First-principles data

CaSc5Al4 (space group P4/mmm) / r2SCAN meta-GGA / volume: 22 Å³/atom
LiNbMoO6 (space group Pc, no. 7) / r2SCAN meta-GGA / density: 4.74 g/cm³ / cohesive energy: 5.86 eV/atom
Nb13Pt3 (space group Fm-3, no. 202), wavelength: 633, thickness: 10 / r2SCAN meta-GGA / least plasma energy over polarisations: 2.55 eV / reflectance at 633 nm: 69 % / plasmonic quality −ε1/ε2 at 633 nm: 0.30 / lightness L*: 86 / redness a*: 0.00 / yellowness b*: 2
potassium tetraperoxoniobate(V) (space group I-42m, no. 121) / HSE06 hybrid DFT / calculated least direct gap: 4.79 eV
BaCa2Ti2H14 (space group I4/mmm, no. 139) / HSE06 hybrid DFT / calculated band gap: 2.3 eV
AcI (space group P63/mmc) / r2SCAN+rVV10 / energy of formation: -1.2 eV/atom
CsGeBrCl2 (space group Pna2_1, no. 33) / at 0 K, r2SCAN / largest clamped Pockels coefficient r: 10.01 pm/V / largest clamped n³r: 58.7 pm/V / clamped n³r over the permittivity along the field in the best direction: 8.60 pm/V
LuMgF5 (space group P2_12_12_1, no. 19) / r2SCAN, of the electrons alone, at long wavelengths / refractive index: 1.534 / birefringence: 0.023
PbIn2Se4 (space group R-3m, no. 166) / r2SCAN+rVV10 / energy of formation: -0.7 eV/atom
rubidium hexachloroantimonate(V) (space group C2/c, no. 15) / r2SCAN meta-GGA / energy of formation: -1.3 eV/atom
LaLu5Ru2Rh2 (space group Cm, no. 8) / r2SCAN meta-GGA / volume: 23 Å³/atom
CaSn(BO3)2 (space group R-3, no. 148) / HSE06 hybrid DFT / calculated least direct gap: 6.24 eV
Sr2PdC3 (space group P-3m1, no. 164) / r2SCAN meta-GGA / density: 4.15 g/cm³ / energy above competing phases: 14 meV/atom / cohesive energy: 5.35 eV/atom / states at Fermi level: 0.25 per eV per atom
BaGeH (space group Cmcm, no. 63) / r2SCAN+rVV10, for the best-conducting or the mean polarisation / photon energy at which transitions between bands give an ε2 of 1 for the best-conducting or the mean polarisation: 0.55 eV / energy of the lowest plasmon for the best-conducting or the mean polarisation: 1.40 eV
CuI (space group P4/nmm) / HSE06 hybrid DFT / calculated band gap: 2.9 eV; vs experiment: CuI (F-43m): band gap 3.0 eV
NaLiI2 (space group Pmc2_1, no. 26) / r2SCAN+rVV10 / volume: 37 Å³/atom